rev-vdW-DF2 run on SiH3SiH2 on Si-precovered (8.9 nm⁻²), Si-terminated Mo3Si(110), periodic surface cell of 1.35 square nanometres (remark: this method missed its lab check on clean surfaces) finished: formation energy ΔEf with respect to gaseous SiH4 and H2 = -0.87 eV
rev-vdW-DF2 run on CH3CH2O adsorbed on Mo(110) with a precoverage of 1.7 C6H6 nm⁻², periodic surface cell of 1.75 square nanometres (remark: this method missed its lab check on clean surfaces) finished: formation energy referenced to gas-phase CH4, H2O and H2 = -0.04 eV
r2SCAN+rVV10//rev-vdW-DF2 run on SiH3SiH2 adsorbed on Co/Si-terminated CoSi(100) precovered with 1.9 (Cp) per nm², 1.56 nm² cell (remark: the same calculation in rev-vdW-DF2 missed its lab check on clean surfaces; the slab's lower magnetic state isn't used) finished: formation energy ΔEf with respect to gaseous SiH4 and H2 = -2.80 eV
r2SCAN+rVV10//rev-vdW-DF2 run on atomic Ni adsorbed on Ni-terminated δ-Ni2Si(100) (axes b < a < c) precovered with 1.9 PF3 per nm², 1.05 nm² cell (remark: the same calculation in rev-vdW-DF2 missed its lab check on clean surfaces) finished: formation energy with solid elemental Ni as reference = 0.21 eV, change in E_ads with respect to the pristine surface (positive = less strongly bound) = 0.01 eV
r2SCAN+rVV10//rev-vdW-DF2 run on Rh(100) with adsorbed cyclo-CCCCHCHCH (remark: the same calculation in rev-vdW-DF2 missed its lab check) finished: formation energy ΔEf with respect to gaseous CH4 and H2 = 7.80 eV
HSE06 run on F_i in a-In-Zn-O (In:Zn = 1:2), site where it relaxes to a fluoride ion in the -1 charge state, F coordinated to Zn (1.90 Å) and In (2.44 Å), Fermi level at the CBM, relative to ½F2 (remark: a learned potential made the glass; not checked against measurements; one site in one model; includes a lasting rearrangement of the glass) finished: defect formation energy, q = -1 = -2.88 eV
HISS run on In on Al's site near the interface of amorphous Al2O3 on amorphous InGaZn4O7, 1.7 Å into the amorphous Al2O3 from interface 2, at a site bonded to 5 O, Fermi level at the VBM of amorphous InGaZn4O7, against tetragonal In and fcc Al (remark: one site in one model; a hybrid's energy for a metal is a doubtful reference; not checked against measurements) finished: formation energy (q = 0) = 4.40 eV
HSE06 run on O_i in amorphous InGaZnO4 with a low mass density of 4.75 g/cm³, site hosting a peroxide (O₂²⁻) unit at defect charge 0, one O lying 2.17 and 2.25 Å from two In, the other 2.09 Å from Zn and 2.16 Å from In, electron chemical potential at the CBM, ½O2 reference state (remark: a learned potential made the glass; not checked against measurements, and a related check on crystals missed; one site in one model; includes a lasting rearrangement of the glass) finished: defect formation energy, q = -2 = -1.68 eV
r2SCAN+rVV10//rev-vdW-DF2 run on CH2NH2 on Si/Ti-terminated Ti5Si3(0001) (remark: the same calculation in rev-vdW-DF2 missed its lab check; run without spin, with rev-vdW-DF2's change with spin added; the program warned about an electronic state) finished: formation energy referenced to gas-phase CH4, NH3 and H2 = -0.82 eV
RPBE//rev-vdW-DF2 run on CH3C(CH2)NC(CH2)NC(CH2)CH3 adsorbed on Al/Cu-terminated η2-CuAl(001) (axes b < c < a) (remark: the same calculation in rev-vdW-DF2 missed its lab check) finished: formation energy referenced to gas-phase CH4, NH3 and H2 = 10.03 eV
rev-vdW-DF2 run on atomic H adsorbed on Ir(211) precovered with 7.3 CO per nm², 1.09 nm² cell (remark: this method missed its lab check on clean surfaces; the layer rearranges into a lower form than its reference) finished: formation energy with H2(g) as the reference state = -0.50 eV, change in E_ads with respect to the pristine surface (positive = less strongly bound) = 0.26 eV
r²SCAN run on Si occupying one C site near the interface between (1-100)-oriented 4H-SiC and its SiO2 overlayer, 0.7 Å into the 4H-SiC from interface 1, at a site bonded to 4 Si, Fermi level at the VBM of 4H-SiC, against Si and graphite (remark: one site in one model; includes a wider rearrangement of the stack; not checked against measurements) finished: formation energy (q = +2) = 3.07 eV, formation energy (q = +1) = 3.26 eV
r²SCAN run on interstitial H near the interface of amorphous La2O3 on amorphous SiO2, 2.8 Å into the amorphous La2O3 from interface 1, bonded to 1 La + 1 O at charge +1, bonded to 4 La at charge -1, Fermi level at the VBM of amorphous La2O3, against H2 molecules (remark: one site in one model; the H stays a proton, with its electrons on the stack's own atoms; not checked against measurements) finished: formation energy (q = 0) = 0.97 eV
optB88-vdW//rev-vdW-DF2 run on atomic Al adsorbed on Al-terminated θ-CuAl2(001) precovered with 8.2 F per nm², periodic surface cell of 1.83 square nanometres (remark: the same calculation in rev-vdW-DF2 missed its lab check on clean surfaces; the surface itself rearranges; may include a further rebuilding of the surface) finished: formation energy with solid elemental Al as reference = 0.45 eV
r2SCAN+rVV10//rev-vdW-DF2 run on Ru(CO)3 adsorbed on Al/Ru-terminated RuAl(110) (remark: the same calculation in rev-vdW-DF2 missed its lab check; the slab's lower magnetic state isn't used) finished: E_form using solid Ru and CH4, H2O and H2 gases as references = 3.64 eV
HSE06 (relaxed in HSE06) run on self-trapped holes (a peroxide at charge +2) in amorphous In-Zn oxide (In:Zn = 5:1), on atoms within a few Å of an O site at the top of the valence band, originally bonded to Zn at 1.94 Å, In at 2.08 Å, In at 2.11 Å, Zn at 2.18 Å, Fermi level at the conduction band minimum, against the perfect film (remark: a learned potential made the glass; not checked against measurements, and a related check on crystals missed; one site in one model) finished: defect formation energy, q = +2 = 0.81 eV